Computed values

Compound & Symmetry & System & Functional & Remark & Result \\
\hline
W & Pm-3n & interstitial C, under 1 bar each of CH4 and H2, if no compound forms & r2SCAN & this method missed its lab check on heats of solution & log10 of the solubility in C atoms per host atom (100 °C) -33.1; log10 of the solubility in C atoms per host atom (400 °C) -15.8; log10 of the solubility in C atoms per host atom (800 °C) -7.5 \\
tetragonal Ta4N3 & I4/mmm, #139 & C_i, in 1 bar CH4 + 1 bar H2, provided no compound precipitates & r2SCAN & not checked against measurements & log10 of the solubility in C atoms per host atom (100 °C) -3.2 \\
hexagonal Zr & P6_3/mmc, #194 & C_i, in 1 bar CH4 + 1 bar H2, provided no compound precipitates & PBEsol on rescaled r²SCAN geometries & the same calculation in r2SCAN missed its lab check on heats of solution; beyond the dilute limit, so only a formal value & log10 of the solubility in C atoms per host atom (100 °C) 15.9; log10 of the solubility in C atoms per host atom (400 °C) 11.2; log10 of the solubility in C atoms per host atom (800 °C) 9.2 \\
Ti5Si3 & P63/mcm & interstitial C, under 1 bar each of CH4 and H2, if no compound forms & r2SCAN & not checked against measurements; beyond the dilute limit, so only a formal value & log10 of the solubility in C atoms per host atom (100 °C) 18.9; log10 of the solubility in C atoms per host atom (400 °C) 12.5; log10 of the solubility in C atoms per host atom (800 °C) 9.7 \\